compound & symmetry & system & functional & work function φ [eV] \\
\hline
Pt$_{3}$Ti$_{2}$ & Cmcm, #63 & (001) surface, 4.6 Å film & PBEsol & 4.57 \\
UAsTe & P4/nmm & (100) surface, 8.1 Å film & PBEsol+SOC & 4.27 \\
CoTiGe$_{2}$ & P4/nmm, #129 & (100) surface, 7.4 Å film & optPBE-vdW & 4.49 \\
Ga$_{3}$In$_{3}$SSe$_{5}$ & - & Pb$_\text{Ga}$ (next to 1 In, 2 S and 1 Se) in a sheet, 1 in 9 & LDA & 5.13 \\